Calculated properties

compound & space group & case & functional & result \\
\hline
Sr4FeRh2O9 & P321, no. 150 & - & HSE06 & calculated bandgap 1.41 eV \\
β-Rb2C2O4 & - & - & r2SCAN shifted to the HSE06 gap & n∞ 1.57; ε_inf 2.47; real refractive index (589 nm) 1.59; birefringence in the long-wavelength limit 0.187; double refraction for 589 nm light 0.200; Abbe value 57 \\
C18H14BrNO2S & P-1, no. 2 & - & HSE06 & calculated smallest direct gap 3.93 eV; bandgap calculated with spin–orbit coupling (SOC) 3.91 eV \\
Cs3Sn2(SO4)2Cl3 & C2/m, no. 12 & - & r2SCAN & bulk/shear modulus ratio 2.11; longitudinal sound velocity 2.96 km s⁻¹; transverse sound velocity 1.60 km s⁻¹; vm 1.78 km s⁻¹; θ_Debye 185 K; amorphous limit of the lattice thermal conductivity 0.41 W/(m·K) \\
CaNi4As2 & R-3m & - & r2SCAN & 3d orbital population per Ni atom (occupied states) 8.9; barycentre of the filled part of the Ni 3d band referenced to the Fermi energy -1.92 eV; 4s orbital population per As atom (occupied states) 1.7; barycentre of the filled part of the As 4s band referenced to the Fermi energy -12.10 eV; 4p orbital population per As atom (occupied states) 4.1; barycentre of the filled part of the As 4p band referenced to the Fermi energy -4.35 eV \\
Mn5SnO12 & C2/m, no. 12 & recoil-free γ-ray resonance absorption by tin-119 & r2SCAN+rVV10 & δIS (Sn, rel. to CaSnO3 or SnO2) 0.29 mm/s; quadrupole splitting ΔEQ of Sn -0.95 mm/s; electric field gradient Vzz at Sn 11.4 ×10²¹ V/m²; asymmetry parameter of the electric field gradient at Sn 0.00 \\
TlTaBr6 & C2/c, no. 15 & - & r2SCAN+rVV10 & energy above the convex hull 0.0 meV atom⁻¹; atomisation energy per atom 3.50 eV/atom; ρ_calc 5.57 g/cm³; ΔHf (incl. SOC) -1.025 eV/atom \\
Ti4Mn3Ru & Pmmm, no. 47 & - & r2SCAN & bulk modulus B 109 GPa \\
Sr4La2Sb3O2 & I4/mmm & - & r2SCAN+rVV10 & shear modulus μ 29.8 GPa; Young's modulus of elasticity 75.1 GPa; Poisson ratio (ν) 0.26; ρ_calc 5.33 g/cm³; bulk modulus under hydrostatic loading 51.8 GPa; A^U 0.38 \\
C11H9N5O6 & P-1, no. 2 & - & r2SCAN+rVV10 & energy above the convex hull 402 meV atom⁻¹; atomisation energy per atom 4.94 eV/atom; ρ_calc 1.72 g/cm³ \\
HfTiB3 & Cmcm, no. 63 & - & r2SCAN & Drude plasma frequency 4.14 eV; rms Fermi velocity ⟨v_F²⟩^(1/2) 5.32 ×10⁵ m/s; ρ0 × λ 15.7 ×10⁻¹⁶ Ω m²; lowest plasma frequency ωp 3.58 eV; ωp,max 4.90 eV; resistivity–mean free path product along the best axis 10.7 ×10⁻¹⁶ Ω m² \\
Cs2RuO4 & Pnma, no. 62 & - & HSE06 & calculated bandgap 2.70 eV \\
SrCaAu4Zn2 & R-3m, no. 166 & - & r2SCAN & interband ε2 at 0.5 eV 38; interband ε2 at 0.75 eV 40; interband ε2 at 1 eV 23; interband ε2 at 1.25 eV 15; interband ε2 at 1.5 eV 16; interband ε2 at 2 eV 8.4 \\
Cs3AmF8 & I4/mmm & - & r2SCAN & E_f -3.11 eV/atom \\
TlAgF5 & Immm, no. 71 & - & r2SCAN & CBM effective mass 2.00 m0 \\
BaPd2BiAs & P21/m & - & r2SCAN & E_f -0.77 eV/atom \\
RbAg2PSe2S2 & C2, no. 5 & - & r2SCAN+rVV10 & calculated bandgap 1.23 eV \\
Au6Sn2Ge & C2/m, no. 12 & - & r2SCAN & unscreened Drude plasma energy 5.41 eV; lowest bare plasma energy over all polarisations 5.11 eV; lowest plasmon frequency 11.22 eV; plasmonic figure of merit −ε′/ε″ at 633 nm 0.82; absorptance averaged over the solar spectrum in the opaque limit 26 %; fraction of daylight transmitted by a 10-nm-thick film 21 % \\
Ni6SiSb & P4/mmm, no. 123 & - & r2SCAN & E_f -0.25 eV/atom \\
KTlGa2I4 & P2/m, no. 10 & - & r2SCAN+rVV10 & CBM effective mass 0.32 m0 \\
Na2FeIrO6 & Cm, no. 8 & - & HSE06 & calculated smallest direct gap 0.66 eV \\
Ba4Mg3Ga & P4/mmm, no. 123 & - & r2SCAN & Drude plasma frequency 3.21 eV; rms Fermi velocity ⟨v_F²⟩^(1/2) 4.49 ×10⁵ m/s; ρ0 × λ 22.4 ×10⁻¹⁶ Ω m²; lowest plasma frequency ωp 2.65 eV; ωp,max 3.46 eV; resistivity–mean free path product along the best axis 19.3 ×10⁻¹⁶ Ω m² \\
Hf3Sn & Pm-3m, no. 221 & - & r2SCAN & wavelength of the dip in reflectivity 560 nm; reflectance at the dip 46 % \\
AgSe2 & C2/m & - & r2SCAN+rVV10 & Drude plasma frequency 2.17 eV; rms Fermi velocity ⟨v_F²⟩^(1/2) 4.98 ×10⁵ m/s; ρ0 × λ 54.5 ×10⁻¹⁶ Ω m²; lowest plasma frequency ωp 0.98 eV; ωp,max 2.59 eV; resistivity–mean free path product along the best axis 39.5 ×10⁻¹⁶ Ω m² \\